hydroxylated (101) surface of α-cristobalite SiO2, 4.9 OH nm⁻², all single silanols, reaction O-SiH(NMe2)2* + H → O-Si(NMe2)2* + H2 (hydrogen abstraction by a radical; following O-H* + SiH(NMe2)3 → O-SiH(NMe2)2* + HNMe2; the grafted Si is bonded to one O of the surface), 1.63 nm² supercell; ωB97M-V//r2SCAN+rVV10 with a CCSD(T) cluster correction (remark: not checked against measurements); activation barrier relative to the adsorbed state: 0.11 eV; transition-state energy relative to the separated reactants: 0.24 eV; reverse barrier height with respect to the products in their adsorbed state: 0.66 eV; overall energy barrier including desorption (largest rise from any state to a later one): 0.24 eV
2-atom Cu cluster on β-Si3N4(10-10) with 4.5 NH2 and 4.5 NH per nm², most stable structure located, not reacted with the substrate; r2SCAN+rVV10 (remark: this method missed its lab check; may include a change of the surface itself); binding energy per atom relative to isolated adatoms (positive = bound): 0.97 eV; energy cost of splitting off one atom as an isolated adatom: 1.95 eV; energy per metal atom referenced to the bulk phase of the metal: 1.89 eV; cluster binding energy per atom with respect to atoms in vacuum (> 0 if bound): 2.24 eV
amorphous indium gallium zinc oxide with an atomic ratio of In:Ga:Zn = 4:1:1, O atom (bonded to 2 In, 1 Ga and 1 Zn; 3.91 Å from the defect) at an O vacancy holding two H (charge +2; as one H on metal and a hydroxyl; the missing O was bonded to 3 In and 1 Zn; nearest metals Zn at 1.9 Å, In at 2.1 Å, In at 2.2 Å, In at 2.4 Å and In at 3.6 Å); LAK on r2SCAN geometries (remark: such values missed their lab check; a learned potential made the glass); ¹⁷O quadrupole coupling C_Q (eQV_zz/h): 1.75 MHz
amorphous InGaZnO4, O atom (neighbours Zn at 1.86 Å (which has 3 O), In at 2.04 Å (5 O), In at 2.10 Å (5 O); 3.3 Å from the defect) at an O vacancy (charge +2; the missing O was bonded to 2 In and 1 Ga; nearest metals In at 2.3 Å, Ga at 2.9 Å, In at 3.0 Å, Ga at 3.7 Å and Ga at 3.8 Å); r2SCAN with half a core hole (remark: such values missed their lab check; a learned potential made the glass); oxygen K-edge absorption threshold shift ΔE relative to the same atom in the absence of the defect: 0.11 eV; E_centroid(with defect) − E_centroid(without defect) for the same atom's O K-edge absorption: -0.06 eV
an O vacancy in amorphous In-Ga-Zn oxide (In:Ga:Zn = 1:3:2), mean over 3 sites with 2 In + 1 Ga + 1 Zn around the O site, Fermi level at the conduction band minimum, against ½O2; DFT-HSE06 (remark: a learned potential made the glass; not checked against measurements); formation energy of the defect in the +2 charge state: 4.34 eV; formation energy of the defect in the 0 charge state: 3.29 eV
hydrogenated amorphous silicon nitride (SiN:H) with 20% H (modelled as Si44N62H26), reaction Si-N + H2S → Si-SH + H-N of one molecule with one Si-N bond, mean over 3 typical bonds; r2SCAN on r2SCAN+rVV10 geometries (remark: barely checked against measurements; the glass is a bond-switching model; probably about 0.2 eV too low, to judge by coupled cluster on molecules; many such bonds gave no path; at some sites the attacked bond doesn't fully break; at some sites it includes a lasting rearrangement of the glass; at some sites a higher saddle may lie on the way); transition-state energy relative to the gas-phase molecule and pristine glass: 3.20 eV
atomic H adsorbed on Al/Ni-terminated NiAl(110) precovered with 5.3 CH3 per nm², 0.94 nm² cell; r2SCAN+rVV10//rev-vdW-DF2 (remark: the same calculation in rev-vdW-DF2 missed its lab check on clean surfaces); E_form (ref. H2(g)): -0.47 eV; change in adsorption energy relative to the clean surface (positive = weaker binding): -0.02 eV
Mo (space group Im-3m), free-standing 1.1 nm thick (100) film, 7 atomic layers, with 10.1 Cl atoms/nm² adsorbed in an ordered layer on the top face, 300 K, current along [001]; RPBE on rescaled r2SCAN geometries (remark: not checked against measurements; the adsorbed atoms are so close that they probably repel and overlap; for the clean film: functionals differ widely on its moments); G_bal/G_bal,clean along the same crystal direction: 0.838
gas-phase reaction Ti(N(CH3)2)3Cp → Ti(N(CH3)2)3 + Cp; PBE0-D3(BJ) (remark: not checked against measurements); enthalpy of reaction at 298 K: 323.5 kJ mol⁻¹; reaction entropy at 298 K and 1 bar: 216 J/(mol K)
Si, B at a substitutional site next to the Si self-interstitial, charge 0, spin 1/2, about Cs symmetry, nucleus: Si with 4 Si at 2.32 to 2.35 Å, 6.67 Å from the atom with the most spin; DD-PBE0 on HSE06 geometries (remark: this charge is never the stable one); net unpaired spin inside the atomic Voronoi polyhedron: 0.021 electrons
gaseous SbCl3(NH3), name: amminetrichloroantimony; ωB97M-V without VV10//ωB97X-D3(BJ); dipole moment: 5.91 D
surface of amorphous HfO2, initially clean, with HBr adsorbed at an areal density of 10.0 nm⁻², removal of one surface atom as H2O(g), 1.20 nm² supercell; r2SCAN+rVV10 (remark: not checked against measurements; a rebuilt layer, which a real surface needn't reach; an upper bound; one patch of a glass that a learned potential made); energy cost of removal at the easiest site found, with any ligands abstracted from the surface: 1.13 eV
a free-standing (001) film of 6 cation layers cut from polar orthorhombic (Pca21) HfO2, polar axis c, 1×2 cell, with 2 × (OH⁻ added on the positive face and H⁺ added on the negative face), doped with 2 In for Hf and 1 O vacancy per 52 Å² cell, dopants in the outermost cation layer at the polarization's negative face; r2SCAN on r2SCAN+rVV10 geometries (remark: the same calculation in r2SCAN+rVV10 missed its lab check); segregation energy from the film's middle (negative if favorable): -0.340 eV per In
undercoordinated Si atom with three Si neighbours near the interface of a HfO2/SiO2 stack on Si(001), 0.6 Å into the Si from interface 4, the lower (001) face of Si against SiO2, total charge 0, reaction: Si• + H2 → Si-H + H; r2SCAN+rVV10 + transition-state theory with a kT/h prefactor (remark: one path at one site in one model; the released atom ends up bonded, not free; an end point may not be fully relaxed; more than one step, with one saddle converged; the same calculation in HSE06 missed its lab check); log10(kf/s⁻¹) with zero-point energy correction at 125 °C: 2.3; log10(kf/s⁻¹) with zero-point energy correction at 400 °C: 6.9
isolated neutral Mn–Ta diatomic system, lowest state identified, atoms colliding head-on, vs. initial relative kinetic energy; scalar-relativistic MP2 (remark: not checked against measurements; lacks spin-orbit coupling, which matters here; less sure, as one determinant describes the pair poorly; far from CCSD(T), as second order isn't enough); turning-point distance for a collision energy of 1 eV: 1.391 Å; turning-point distance for a collision energy of 3 eV: 1.372 Å; turning-point distance for a collision energy of 10 eV: 1.315 Å; turning-point distance for a collision energy of 30 eV: 1.205 Å
ruthenium adatom on graphene, no reaction with the surface; r2SCAN+rVV10 (remark: this method missed its lab check); Eb = E_slab + E_atom − E_slab+atom: 1.40 eV
amorphous indium gallium zinc oxide with an atomic ratio of In:Ga:Zn = 10:1:1, O atom (bonded to 4 In; 2.88 Å from the defect) at an O vacancy holding one H (charge -1; as H on metal; the missing O was bonded to 4 In; nearest metals In at 2.2 Å, In at 2.2 Å, In at 2.2 Å, In at 2.3 Å and In at 3.6 Å); LAK on r2SCAN geometries (remark: such values missed their lab check; a learned potential made the glass; it may ionize in a larger cell; metals trap two of the electrons, and in HSE06 such forms are almost never as stable as charge +1); ¹⁷O quadrupole coupling C_Q (eQV_zz/h): -0.58 MHz
hexagonal GeO2, Li hopping between interstitial positions, path: the lowest for long-range travel along one line, charge +1; DFT-PBEsol (remark: not checked against measurements); E_mig: 0.19 eV; activation volume for migration (positive when the barrier increases with pressure): 0.8 Å^3; slope of migration energy vs. tensile biaxial strain in the (001) plane: -8 meV/%; smallest signed change in migration barrier per unit tensile strain over all orientations, uniaxial stress along [100]: -12 meV/%; maximum strain derivative of the migration barrier over orientations, uniaxial stress along [100] (tensile strain positive): 17 meV/%
bare Cu(111) versus methylated amorphous SiO2 (a model of SiOCH), with 2.8 Si-CH3 and 1.4 OH per nm², initial uptake of TiBr4 after the inhibitor (dimethylamino)trimethylsilane (100 Pa; a layer with a one-molecule gap in each cell wherever it stays, which leaves SiOCH with none), precursor at 10 Pa; transition-state theory on r2SCAN+rVV10 (no better than guessing on published processes) (remark: this method missed its lab check on sticking probabilities; first steps on ideal surfaces, not a film's selectivity; one patch of a glass that a learned potential made; the slab may have a lower form; this approach missed its lab check on selectivity; uptake on Cu(111) is rough); log10(R_Cu(111)/R_SiOCH) for uptake at 250 °C: 4.0
bare Pt(111), surface Pt atom (bonded to 9 Pt, and to Mo of the adsorbate; 0.1 Å above the adsorbate-free surface's top heavy atom; one of 2 alike) beside the adsorbed product of the step MoO2Cl2 → MoOCl2* + O*, coverage 0.94 per nm²; PBEsol ΔSCF on r2SCAN+rVV10 geometries (remark: its lab check passed, but had no case like this; the program warned about the relaxation's electronic state; the product may have lower forms); Pt 4f7/2 core-level binding energy relative to EF (calibrated against one experimental peak): 71.25 eV; Pt 4f7/2 core-level shift with respect to the substrate line: 0.19 eV
a-Ta2O5 (4.7 OH/nm²), reaction C4H9S* + H2 → BuSH + H* at a full inhibitor layer of butanethiol (bound by BuSH + OH* → C4H9S* + H2O; 3.1 per nm²), surface cell area 1.27 nm²; r2SCAN+rVV10 (remark: one patch of a glass that a learned potential made; the slab has a lower form); dTS(H–S) of the bond formed in the reaction: 1.53 Å; dTS(H–Ta) of the bond formed in the reaction: 1.90 Å; H-H distance at the transition state, for a bond that the reaction breaks: 1.18 Å; dTS(S–Ta) of the bond cleaved in the reaction: 2.65 Å; lower bound on the imaginary frequency of the transition state: 642 cm^-1; zero-point energy correction to the transition-state energy relative to the separated reactants: 0.08 eV
H-covered 4H-SiC(000-1) with bilayer steps, apart from the reacting sites, reaction C2H2(g) → C2H2* (addition to dangling bonds; one C atom bonds to the bare site) at a bare Si atom at a step's edge, with an H-terminated Si neighbour, 2.62 nm² supercell; r2SCAN+rVV10 (remark: this method missed its lab check on barriers; a lower path may exist); activation barrier relative to the adsorbed state: 0.11 eV; transition-state energy relative to the separated reactants: -0.12 eV; Ea,rev: 1.17 eV; overall kinetic barrier (largest cumulative energy climb between any state and a later one): 0.11 eV
GaMe3 adsorbed on Ge(100)-(2×1), with one OH and one H on each dimer, and every OH on the same side of the row, coverage 0.78 per nm², reacted: split into GaC2H7O (with OH from the surface, on O) and CH3 (on Ge), 1 Ga-C bond opened; HSE06-D3//r2SCAN+rVV10 (remark: not checked against measurements; other products may be lower); E_ads for reactive adsorption from the gas phase (negative if exothermic): -1.70 eV
zinc-blende SiGe, Ga-on-Si substitution next to a vacancy on the Si sublattice, ordered alloy, total magnetic moment 0 μB for q = -1 and 1 μB for q = -2; r2SCAN + one-dimensional multiphonon theory with HSE06 coupling (remark: the same atoms are lower as another defect; the spin is unsure; the pair isn't bound at some charges; from an extrapolated curve; other routes probably dominate; such values missed their lab check badly, and real capture can be far faster); σn (direct multiphonon, 300 K, q = -1): 5.4e-18 cm²
Ni-substituted polar orthorhombic ZrO2 with Ni on 3.12% of cation sites and 1.56% of the O sites vacant to compensate it, no applied stress, Zr31NiO63 quasirandom supercell (one configuration), homogeneous reversal via polar-spacer layer interchange; r2SCAN+rVV10 (remark: not checked against measurements); ferroelectric switching barrier: 46.9 meV per formula unit; E_reversed − E_initial (dopants fixed in place): 22.1 meV per formula unit; Ps = ΔP/2 along the c axis: 49.6 μC/cm²
gaseous FeF, name: iron monofluoride; ωB97X-D3(BJ) (remark: a ground state's spin is unsure); q_Hirshfeld(Fe): 0.35 e; q_Hirshfeld(F): -0.35 e; Hirshfeld Nα − Nβ for the Fe atom: 4.80; Hirshfeld Nα − Nβ for the F atom: 0.20
Al substituting for Cu at the coincidence interface of Al-terminated θ-CuAl2(001) with TiN(001), Cu-site antisite 2.2 Å from the interface, one per 0.72 nm², 1:4 cell match, 0° rotation, TiN strain 0.3% and 0.3%; DFT-r2SCAN (remark: not checked against measurements; an idealized interface, with no sites tried inside the TiN); ΔE_seg from a substitutional site in bulk CuAl2 (negative = attractive): 0.32 eV
a single W adatom on Cu(100); transition-state theory on PBEsol with r2SCAN+rVV10's prefactor (remark: the same calculation in r2SCAN+rVV10 missed its lab check on barriers; functionals disagree on its spin; the prefactor is assumed, and may be tenfold off); adatom-surface atom exchange rate per path at 25 °C: 3000 s⁻¹; adatom-surface atom exchange rate per path at 100 °C: 190000 s⁻¹; adatom-surface atom exchange rate per path at 250 °C: 2.1e+07 s⁻¹; adatom-surface atom exchange rate per path at 400 °C: 2.8e+08 s⁻¹
fcc Al(100) capped with a thin melt-quenched TiN layer, layer areal density 44 atoms/nm², average of 2 samples, 128 Å² in-plane cell; DFT-r2SCAN (remark: not checked against measurements; a learned potential made the layer; so thin a layer can crystallize, which makes the result depend on the cell); k∥-conserving fraction of electron reflection: 0.21; share of reflected electrons that change band: 0.11
F dopant on the O site at the 180° (010) domain wall in orthorhombic Pca2_1 Hf0.5Zr0.5O2, Pbca-like wall with tetragonal mode reversed and polar layers in registry, layered cation order along c, q = +1, defect at (0.25, 0.75, 0.25) in the nonpolar parent cell, 3-fold coordinated O site, one defect per 53 Å² of wall, wall motion with O passing through the cation plane; r2SCAN on r2SCAN+rVV10 geometries (remark: not checked against measurements; uncorrected for its images' field, which can attract the wall); ΔE‡ of the domain-wall step through the defect, easier direction: 0.800 eV; Ea for the wall step through the defect, harder direction: 0.877 eV; highest overall energy barrier for domain-wall motion past the defect in the easier direction: 0.888 eV; overall DW propagation barrier across the defect site (harder direction): 0.892 eV
substrate-free ultrathin film of anatase-type TiO2 (parent space group I41/amd, (100) orientation, 12 cation layers), adsorbate-free; r2SCAN+rVV10 (remark: this method missed its lab check); expansion (+) or contraction (−) of the 1–2 cation layer spacing relative to bulk (numbering starts at the face with the higher vacuum level): -13.9 %; expansion (+) or contraction (−) of the 2–3 cation layer spacing relative to bulk (numbering starts at the face with the higher vacuum level): 11.0 %; expansion (+) or contraction (−) of the 3–4 cation layer spacing relative to bulk (numbering starts at the face with the higher vacuum level): -6.6 %; expansion (+) or contraction (−) of the 4–5 cation layer spacing relative to bulk (numbering starts at the face with the higher vacuum level): 4.7 %; expansion (+) or contraction (−) of the 5–6 cation layer spacing relative to bulk (numbering starts at the face with the higher vacuum level): -3.3 %; expansion (+) or contraction (−) of the 6–7 cation layer spacing relative to bulk (numbering starts at the face with the higher vacuum level): 3.1 %
HF-adsorbed GaAs(110) (surface density 2.2 HF nm⁻², no preadsorbed species), reaction HF(g) → HF(surface, split or whole), 1.35 nm² supercell; HSE06//r2SCAN+rVV10 (remark: r2SCAN+rVV10 missed its lab check on metals); average ΔE of reaction over the coverage range from zero to the present coverage: -0.80 eV; average reaction energy from 0.7 per nm² to this coverage: -0.85 eV